A dilute Ti solute in IrB2 (Pmmn) was studied in r²SCAN, where its solution energy of Ti on the Ir site equals -2.38 eV, its enthalpy of solution of Ti substituting for Ir at the solubility limit equals 0.96 eV and its volume change per Ti atom substituting for Ir equals -0.9 Å3.